Relaxed structures from a DFT study of Cu on Ga's site at the threading edge (a-type) dislocation in GaN (P63mc)

They can include metastable forms and reference structures, such as a clean host or a free molecule. Learned potentials proposed many of the starting structures, and made any amorphous part.

The defect in the dipole's cell (CuGa339N340, charge -1, net moment 1 μB), relaxed in r2SCAN:
680
Lattice="27.1054 0 -0.0001 1.511 27.6512 -0.0001 0 0 10.3674" pbc="T T T"
Ga 16.189 1.611 -0.001
Ga 22.859 1.601 -0.001
Ga 26.246 1.75 0
Ga 12.821 1.764 0
Ga 2.553 1.929 0
Ga 9.428 1.942 0
Ga 4.121 4.731 0.002
Ga 7.867 4.75 0.002
Ga 19.522 7.013 -0.001
Ga 17.974 9.807 0.001
Ga 21.074 9.773 0
Ga 14.911 9.946 0.002
Ga 24.166 9.851 0
Ga 27.195 10.045 0
Ga 11.896 10.133 0.003
Ga 19.52 12.544 0
Ga 16.499 12.697 0.001
Ga 13.504 12.9 0.002
Ga 10.528 13.126 0.003
Ga 4.45 13.268 0
Ga 7.514 13.288 0.002
Ga 15.085 15.669 0.001
Ga 12.084 15.866 0.004
Ga 2.89 15.976 0.001
Ga 9.048 16.016 0.005
Ga 5.967 16.057 0.003
Ga 16.746 18.419 0.005
Ga 13.71 18.607 0.005
Ga 1.259 18.684 0
Ga 10.628 18.747 0.005
Ga 4.371 18.796 0.002
Ga 7.506 18.816 0.004
Ga 18.89 21.101 0.011
Ga 23.169 21.116 0.021
Ga 15.594 21.284 0.001
Ga 26.472 21.324 0
Ga 12.349 21.445 0.001
Ga 9.12 21.539 0.001
Ga 5.888 21.555 0
Ga 21.039 23.699 0
Ga 17.54 23.887 0.004
Ga 24.526 23.902 0.012
Ga 14.153 24.071 0
Ga 27.934 24.092 0
Ga 4.19 24.237 -0.001
Ga 10.812 24.222 0
Ga 7.505 24.28 0
Ga 15.946 26.655 0.002
Ga 26.133 26.659 0.002
Ga 2.436 26.835 0.001
Ga 12.557 26.833 0.001
Ga 5.832 26.987 -0.001
Ga 9.176 26.986 -0.001
N 17.974 9.811 1.946
N 21.077 9.774 1.944
N 24.172 9.854 1.944
N 14.905 9.956 1.949
N 11.877 10.147 1.948
N 27.213 10.05 1.943
N 3.037 10.376 1.925
N 8.943 10.419 1.927
N 5.989 10.65 1.903
N 19.521 12.549 1.934
N 22.574 12.572 1.932
N 16.504 12.708 1.943
N 25.585 12.769 1.936
N 13.509 12.918 1.947
N 1.437 13.067 1.937
N 10.533 13.138 1.942
N 4.439 13.294 1.931
N 7.527 13.315 1.933
N 21.028 15.266 1.911
N 18.052 15.436 1.93
N 24.027 15.457 1.924
N 15.086 15.688 1.945
N 26.974 15.782 1.936
N 12.09 15.882 1.946
N 2.887 15.99 1.939
N 9.059 16.033 1.944
N 5.97 16.069 1.942
N 19.598 18.129 1.904
N 22.459 18.068 1.871
N 16.706 18.442 1.94
N 25.357 18.497 1.928
N 13.693 18.622 1.947
N 1.281 18.694 1.94
N 4.381 18.8 1.946
N 7.511 18.82 1.948
N 10.627 18.757 1.948
N 18.693 21.122 1.944
N 23.481 21.258 1.875
N 26.565 21.334 1.948
N 19.519 1.535 1.964
N 16.19 1.59 1.965
N 22.858 1.578 1.965
N 12.818 1.744 1.966
N 26.253 1.729 1.965
N 2.561 1.907 1.968
N 9.422 1.922 1.968
N 5.995 2.084 1.975
N 17.879 4.279 1.961
N 21.164 4.265 1.96
N 24.474 4.335 1.961
N 14.584 4.372 1.962
N 0.733 4.494 1.964
N 11.242 4.534 1.966
N 4.169 4.705 1.973
N 7.819 4.724 1.974
N 19.523 7.007 1.954
N 22.734 7.028 1.954
N 16.32 7.073 1.956
N 25.957 7.142 1.955
N 13.119 7.214 1.958
N 2.095 7.359 1.953
N 9.892 7.413 1.956
N 5.212 7.795 1.954
N 6.781 7.806 1.955
N 15.529 21.292 1.952
N 12.33 21.443 1.954
N 2.672 21.48 1.951
N 5.898 21.548 1.954
N 9.119 21.534 1.955
N 21.023 23.658 1.977
N 17.526 23.873 1.969
N 24.561 23.928 1.969
N 14.144 24.056 1.962
N 27.951 24.078 1.96
N 4.196 24.219 1.96
N 10.812 24.206 1.962
N 7.508 24.265 1.961
N 19.348 26.467 1.969
N 22.712 26.472 1.969
N 15.943 26.633 1.966
N 26.145 26.646 1.965
N 2.442 26.811 1.964
N 12.556 26.81 1.965
N 5.831 26.964 1.967
N 9.181 26.964 1.967
Ga 20.095 19.916 2.521
Ga 17.849 0.673 2.591
Ga 21.191 0.674 2.591
Ga 14.474 0.821 2.593
Ga 24.586 0.825 2.593
Ga 0.886 0.996 2.594
Ga 11.086 0.999 2.594
Ga 4.307 1.166 2.591
Ga 7.681 1.168 2.592
Ga 16.216 3.437 2.592
Ga 19.519 3.38 2.592
Ga 22.831 3.422 2.592
Ga 12.881 3.585 2.593
Ga 26.187 3.564 2.593
Ga 2.483 3.747 2.597
Ga 9.499 3.765 2.597
Ga 5.995 3.963 2.598
Ga 17.907 6.122 2.593
Ga 21.135 6.106 2.593
Ga 14.684 6.216 2.593
Ga 24.374 6.175 2.592
Ga 0.53 6.33 2.592
Ga 11.449 6.376 2.593
Ga 3.819 6.529 2.593
Ga 8.175 6.551 2.595
Ga 19.519 8.847 2.594
Ga 16.4 8.915 2.596
Ga 22.65 8.867 2.594
Ga 25.758 8.979 2.595
Ga 13.324 9.059 2.597
Ga 1.701 9.186 2.597
Ga 10.292 9.247 2.599
Ga 4.611 9.553 2.592
Ga 7.378 9.57 2.592
Ga 17.977 11.645 2.594
Ga 21.057 11.606 2.59
Ga 24.132 11.689 2.591
Ga 14.947 11.803 2.595
Ga 27.152 11.895 2.591
Ga 11.948 12 2.595
Ga 3.006 12.199 2.593
Ga 8.974 12.242 2.595
Ga 5.988 12.407 2.594
Ga 19.509 14.369 2.587
Ga 22.575 14.396 2.581
Ga 16.506 14.546 2.591
Ga 25.582 14.606 2.586
Ga 13.529 14.769 2.594
Ga 1.434 14.902 2.59
Ga 10.532 14.972 2.595
Ga 4.444 15.1 2.595
Ga 7.507 15.121 2.596
Ga 21.047 17.075 2.562
Ga 18.083 17.263 2.582
Ga 23.987 17.297 2.565
Ga 15.146 17.537 2.593
Ga 26.92 17.624 2.585
Ga 12.124 17.721 2.594
Ga 2.852 17.815 2.592
Ga 5.949 17.892 2.594
Ga 9.055 17.858 2.595
Ga 17.049 20.261 2.58
Ga 25.016 20.32 2.569
Ga 13.885 20.453 2.586
Ga 28.201 20.518 2.583
Ga 4.299 20.628 2.588
Ga 7.504 20.65 2.591
Ga 10.702 20.588 2.59
Ga 19.191 22.901 2.592
Ga 22.887 22.91 2.587
Ga 15.779 23.113 2.586
Ga 26.295 23.15 2.577
Ga 2.552 23.307 2.586
Ga 12.442 23.275 2.588
Ga 5.861 23.381 2.589
Ga 9.146 23.369 2.59
Ga 21.033 25.546 2.587
Ga 17.607 25.709 2.589
Ga 24.472 25.737 2.592
Ga 14.211 25.889 2.591
Ga 27.879 25.906 2.59
Ga 10.84 26.047 2.591
Ga 4.164 26.057 2.59
Ga 7.505 26.107 2.591
Cu 22.364 19.895 2.655
N 17.911 6.126 4.547
N 21.128 6.113 4.546
N 14.708 6.216 4.546
N 24.35 6.18 4.545
N 0.449 6.322 4.542
N 11.533 6.363 4.544
N 3.563 6.488 4.523
N 8.437 6.509 4.524
N 19.515 8.84 4.539
N 16.401 8.904 4.54
N 22.644 8.86 4.537
N 13.34 9.041 4.54
N 25.743 8.966 4.536
N 1.664 9.165 4.533
N 10.333 9.223 4.536
N 4.539 9.537 4.504
N 7.454 9.555 4.505
N 17.966 11.627 4.533
N 21.056 11.59 4.53
N 24.141 11.67 4.529
N 14.937 11.782 4.537
N 27.159 11.879 4.532
N 11.943 11.978 4.539
N 3.004 12.192 4.524
N 8.979 12.235 4.527
N 5.989 12.371 4.514
N 19.495 14.341 4.519
N 22.587 14.365 4.513
N 16.492 14.525 4.53
N 25.591 14.593 4.524
N 13.518 14.747 4.539
N 1.443 14.888 4.529
N 10.524 14.958 4.536
N 4.452 15.082 4.529
N 7.5 15.104 4.531
N 21.024 17.005 4.482
N 18.076 17.24 4.51
N 23.982 17.285 4.501
N 15.149 17.518 4.538
N 26.915 17.609 4.528
N 12.122 17.709 4.541
N 2.853 17.805 4.535
N 9.05 17.848 4.54
N 5.948 17.885 4.538
N 20.219 19.862 4.539
N 17.132 20.251 4.541
N 24.93 20.31 4.539
N 13.908 20.451 4.547
N 28.174 20.52 4.543
N 4.291 20.633 4.545
N 10.706 20.589 4.547
N 7.503 20.654 4.546
N 17.845 0.7 4.559
N 21.195 0.702 4.559
N 14.471 0.849 4.557
N 24.585 0.854 4.557
N 0.887 1.027 4.558
N 11.086 1.025 4.559
N 4.313 1.201 4.563
N 7.676 1.2 4.563
N 19.518 3.398 4.553
N 22.829 3.443 4.553
N 16.216 3.454 4.554
N 12.888 3.601 4.555
N 26.178 3.584 4.554
N 2.471 3.763 4.562
N 9.512 3.777 4.562
N 5.996 4.023 4.575
N 21.773 19.87 4.633
N 19.208 22.941 4.566
N 22.851 22.974 4.561
N 15.786 23.129 4.557
N 26.292 23.172 4.55
N 2.551 23.329 4.551
N 12.442 23.291 4.553
N 5.861 23.398 4.551
N 9.146 23.384 4.552
N 21.029 25.585 4.565
N 17.605 25.74 4.558
N 24.466 25.763 4.56
N 14.209 25.917 4.556
N 27.881 25.938 4.555
N 4.169 26.088 4.556
N 7.505 26.13 4.556
N 10.835 26.074 4.557
Ga 4.885 7.714 5.088
Ga 7.111 7.729 5.089
Ga 23.169 21.129 5.147
Ga 16.189 1.611 5.183
Ga 19.52 1.553 5.183
Ga 22.859 1.601 5.183
Ga 12.821 1.765 5.184
Ga 26.246 1.751 5.184
Ga 2.554 1.93 5.184
Ga 9.428 1.942 5.184
Ga 5.995 2.116 5.181
Ga 17.881 4.292 5.182
Ga 21.162 4.279 5.182
Ga 14.592 4.384 5.181
Ga 24.465 4.352 5.181
Ga 0.71 4.506 5.179
Ga 11.263 4.543 5.179
Ga 4.121 4.732 5.186
Ga 7.867 4.75 5.186
Ga 19.522 7.013 5.183
Ga 22.72 7.035 5.182
Ga 16.333 7.075 5.183
Ga 25.911 7.145 5.18
Ga 13.166 7.21 5.181
Ga 1.946 7.351 5.181
Ga 10.043 7.401 5.182
Ga 17.973 9.806 5.186
Ga 21.074 9.773 5.184
Ga 14.911 9.946 5.186
Ga 24.166 9.851 5.184
Ga 27.194 10.046 5.184
Ga 11.896 10.133 5.186
Ga 3.012 10.376 5.18
Ga 8.969 10.417 5.182
Ga 5.99 10.575 5.17
Ga 19.519 12.542 5.184
Ga 22.579 12.567 5.181
Ga 16.498 12.696 5.184
Ga 25.587 12.767 5.18
Ga 13.503 12.9 5.185
Ga 1.441 13.06 5.181
Ga 10.528 13.126 5.186
Ga 4.45 13.268 5.184
Ga 7.514 13.288 5.185
Ga 21.037 15.257 5.174
Ga 18.055 15.424 5.18
Ga 24.014 15.472 5.171
Ga 15.083 15.668 5.185
Ga 26.973 15.772 5.178
Ga 12.083 15.866 5.188
Ga 2.89 15.976 5.184
Ga 9.047 16.016 5.188
Ga 5.967 16.057 5.186
Ga 19.642 18.095 5.171
Ga 22.4 18.116 5.16
Ga 16.739 18.42 5.186
Ga 25.309 18.484 5.171
Ga 13.707 18.608 5.188
Ga 1.258 18.685 5.182
Ga 10.627 18.748 5.188
Ga 4.371 18.796 5.186
Ga 7.505 18.816 5.187
Ga 18.847 21.108 5.183
Ga 15.585 21.284 5.18
Ga 26.482 21.33 5.174
Ga 12.346 21.445 5.183
Ga 2.644 21.485 5.181
Ga 9.119 21.539 5.184
Ga 5.888 21.555 5.184
Ga 21.034 23.697 5.186
Ga 17.537 23.893 5.187
Ga 24.534 23.91 5.182
Ga 14.151 24.072 5.184
Ga 27.936 24.095 5.181
Ga 4.19 24.238 5.182
Ga 10.812 24.223 5.183
Ga 7.505 24.28 5.183
Ga 19.348 26.491 5.182
Ga 22.718 26.494 5.182
Ga 15.945 26.657 5.185
Ga 26.135 26.663 5.186
Ga 2.437 26.836 5.184
Ga 12.557 26.833 5.184
Ga 5.832 26.988 5.183
Ga 9.176 26.987 5.183
N 19.52 1.533 7.148
N 16.19 1.589 7.149
N 22.857 1.575 7.149
N 12.817 1.745 7.149
N 26.251 1.725 7.149
N 17.88 4.279 7.144
N 21.164 4.264 7.144
N 24.473 4.334 7.145
N 14.584 4.372 7.146
N 0.732 4.493 7.148
N 11.241 4.535 7.149
N 19.523 7.008 7.138
N 22.734 7.028 7.138
N 16.321 7.074 7.14
N 25.956 7.142 7.139
N 13.119 7.213 7.141
N 2.094 7.359 7.137
N 9.892 7.413 7.139
N 5.212 7.795 7.137
N 6.781 7.806 7.138
N 17.976 9.813 7.13
N 21.077 9.776 7.128
N 24.171 9.855 7.127
N 14.905 9.955 7.133
N 11.877 10.146 7.132
N 27.212 10.051 7.127
N 3.036 10.376 7.109
N 8.943 10.419 7.111
N 5.989 10.65 7.087
N 19.525 12.556 7.119
N 22.573 12.577 7.116
N 16.502 12.705 7.126
N 25.583 12.771 7.12
N 13.509 12.917 7.131
N 1.436 13.067 7.12
N 10.533 13.137 7.125
N 4.439 13.294 7.115
N 7.527 13.315 7.117
N 21.035 15.285 7.094
N 18.046 15.428 7.113
N 24.023 15.465 7.103
N 15.084 15.686 7.129
N 26.973 15.782 7.119
N 12.088 15.881 7.13
N 2.886 15.99 7.123
N 9.058 16.032 7.127
N 5.97 16.069 7.126
N 19.571 18.106 7.083
N 22.488 18.111 7.079
N 16.694 18.442 7.125
N 25.362 18.496 7.108
N 13.686 18.622 7.131
N 1.283 18.695 7.123
N 4.381 18.801 7.129
N 7.51 18.82 7.132
N 10.624 18.757 7.132
N 18.582 21.159 7.113
N 23.464 21.178 7.092
N 15.495 21.298 7.133
N 26.576 21.341 7.126
N 12.319 21.446 7.137
N 2.675 21.481 7.134
N 5.897 21.549 7.137
N 9.115 21.535 7.138
N 24.556 23.901 7.147
N 14.138 24.06 7.145
N 27.953 24.079 7.143
N 4.196 24.22 7.144
N 10.81 24.208 7.145
N 7.507 24.265 7.145
N 15.94 26.637 7.15
N 26.14 26.637 7.149
N 2.442 26.811 7.148
N 12.555 26.812 7.148
N 2.56 1.907 7.152
N 9.422 1.923 7.152
N 5.995 2.084 7.159
N 4.169 4.705 7.157
N 7.818 4.725 7.158
N 21.023 23.643 7.161
N 17.513 23.886 7.152
N 19.348 26.464 7.153
N 22.712 26.463 7.153
N 5.831 26.964 7.15
N 9.18 26.965 7.151
Ga 22.145 19.943 7.642
Ga 21.038 17.088 7.748
Ga 19.918 19.936 7.662
Ga 17.85 0.671 7.775
Ga 21.192 0.669 7.775
Ga 14.473 0.824 7.777
Ga 24.584 0.82 7.777
Ga 0.886 0.995 7.778
Ga 11.086 1 7.778
Ga 4.307 1.166 7.775
Ga 7.681 1.168 7.775
Ga 16.216 3.436 7.776
Ga 19.52 3.379 7.776
Ga 22.83 3.42 7.776
Ga 12.881 3.586 7.777
Ga 26.185 3.562 7.777
Ga 2.482 3.747 7.781
Ga 9.499 3.766 7.781
Ga 5.995 3.963 7.782
Ga 17.908 6.122 7.777
Ga 21.135 6.106 7.776
Ga 14.685 6.216 7.777
Ga 24.374 6.175 7.776
Ga 0.529 6.33 7.775
Ga 11.449 6.376 7.776
Ga 3.818 6.529 7.777
Ga 8.175 6.552 7.779
Ga 19.52 8.848 7.778
Ga 16.401 8.916 7.78
Ga 22.65 8.867 7.778
Ga 25.757 8.98 7.779
Ga 13.324 9.058 7.781
Ga 1.7 9.186 7.781
Ga 10.292 9.247 7.783
Ga 4.611 9.553 7.775
Ga 7.378 9.57 7.776
Ga 17.979 11.648 7.778
Ga 21.058 11.608 7.775
Ga 24.131 11.69 7.775
Ga 14.946 11.801 7.779
Ga 27.151 11.896 7.775
Ga 11.947 11.999 7.779
Ga 3.006 12.199 7.776
Ga 8.973 12.242 7.778
Ga 5.987 12.407 7.777
Ga 19.513 14.377 7.771
Ga 22.575 14.399 7.767
Ga 16.502 14.541 7.776
Ga 25.579 14.607 7.769
Ga 13.527 14.768 7.777
Ga 1.434 14.901 7.774
Ga 10.531 14.971 7.779
Ga 4.444 15.1 7.778
Ga 7.506 15.121 7.78
Ga 18.064 17.249 7.77
Ga 24.011 17.287 7.76
Ga 15.137 17.534 7.777
Ga 26.928 17.622 7.769
Ga 12.119 17.72 7.778
Ga 2.854 17.815 7.776
Ga 5.949 17.892 7.778
Ga 9.053 17.857 7.779
Ga 16.991 20.264 7.777
Ga 25.069 20.312 7.762
Ga 13.866 20.454 7.772
Ga 28.21 20.519 7.769
Ga 4.301 20.628 7.773
Ga 7.503 20.65 7.775
Ga 10.695 20.588 7.774
Ga 19.166 22.909 7.775
Ga 22.905 22.918 7.772
Ga 15.77 23.117 7.768
Ga 26.307 23.15 7.768
Ga 2.554 23.308 7.771
Ga 12.438 23.277 7.772
Ga 5.861 23.381 7.773
Ga 9.145 23.369 7.774
Ga 21.031 25.54 7.771
Ga 17.602 25.715 7.775
Ga 24.469 25.724 7.776
Ga 14.209 25.892 7.775
Ga 27.88 25.906 7.775
Ga 10.839 26.048 7.775
Ga 4.164 26.058 7.774
Ga 7.505 26.107 7.774
N 17.845 0.7 9.742
N 21.195 0.701 9.742
N 14.471 0.848 9.741
N 24.584 0.851 9.74
N 0.886 1.026 9.742
N 11.086 1.025 9.742
N 4.313 1.201 9.746
N 7.676 1.2 9.747
N 19.518 3.397 9.737
N 22.829 3.442 9.737
N 16.216 3.454 9.737
N 12.888 3.6 9.738
N 26.178 3.583 9.737
N 2.471 3.762 9.745
N 9.512 3.777 9.746
N 17.911 6.126 9.73
N 21.128 6.112 9.73
N 14.708 6.216 9.73
N 24.35 6.18 9.728
N 0.449 6.321 9.726
N 11.533 6.363 9.727
N 3.563 6.488 9.707
N 8.438 6.508 9.708
N 19.515 8.84 9.722
N 16.401 8.905 9.723
N 22.644 8.86 9.721
N 13.341 9.042 9.723
N 25.743 8.966 9.719
N 1.664 9.165 9.716
N 10.333 9.223 9.72
N 4.54 9.537 9.688
N 7.454 9.554 9.689
N 17.967 11.628 9.716
N 21.056 11.59 9.714
N 24.141 11.669 9.713
N 14.938 11.783 9.721
N 27.159 11.878 9.715
N 11.943 11.978 9.723
N 3.004 12.191 9.708
N 8.979 12.235 9.711
N 5.99 12.371 9.698
N 19.498 14.343 9.7
N 22.589 14.365 9.698
N 16.495 14.527 9.715
N 25.59 14.592 9.707
N 13.519 14.747 9.722
N 1.444 14.887 9.713
N 10.524 14.959 9.72
N 4.453 15.082 9.713
N 7.501 15.104 9.715
N 21.034 17.005 9.657
N 18.088 17.244 9.699
N 23.991 17.28 9.683
N 15.153 17.518 9.722
N 26.919 17.606 9.711
N 12.124 17.709 9.725
N 2.854 17.805 9.719
N 9.051 17.848 9.724
N 5.948 17.885 9.722
N 20.253 19.851 9.703
N 21.817 19.858 9.683
N 17.147 20.251 9.735
N 24.927 20.294 9.712
N 13.914 20.451 9.734
N 28.17 20.52 9.728
N 4.29 20.633 9.729
N 10.708 20.589 9.732
N 7.503 20.654 9.73
N 19.213 22.937 9.746
N 22.844 22.962 9.733
N 15.788 23.128 9.739
N 26.288 23.167 9.736
N 2.551 23.328 9.735
N 12.443 23.291 9.737
N 5.861 23.398 9.735
N 9.146 23.384 9.736
N 21.03 25.586 9.747
N 17.606 25.737 9.744
N 24.464 25.754 9.741
N 14.21 25.916 9.741
N 27.88 25.936 9.739
N 4.168 26.087 9.74
N 7.505 26.13 9.74
N 10.835 26.074 9.741
N 5.996 4.023 9.758
Ga 4.885 7.713 10.272
Ga 7.111 7.729 10.273
Ga 19.52 1.552 10.366
Ga 5.995 2.116 10.365
Ga 17.881 4.292 10.366
Ga 21.162 4.279 10.366
Ga 14.592 4.384 10.365
Ga 24.465 4.351 10.365
Ga 0.71 4.506 10.363
Ga 11.263 4.543 10.363
Ga 22.72 7.034 10.365
Ga 16.333 7.075 10.366
Ga 25.911 7.145 10.364
Ga 13.167 7.21 10.364
Ga 1.946 7.351 10.364
Ga 10.043 7.401 10.365
Ga 3.012 10.376 10.364
Ga 8.969 10.417 10.365
Ga 5.99 10.575 10.354
Ga 22.58 12.567 10.366
Ga 25.587 12.767 10.364
Ga 1.442 13.059 10.365
Ga 21.04 15.26 10.361
Ga 18.06 15.426 10.365
Ga 24.016 15.471 10.362
Ga 26.974 15.77 10.363
Ga 19.662 18.097 10.36
Ga 22.412 18.113 10.365
Ga 25.314 18.478 10.362
Ga 2.642 21.485 10.366
Ga 19.349 26.491 10.366
Ga 22.719 26.493 10.366
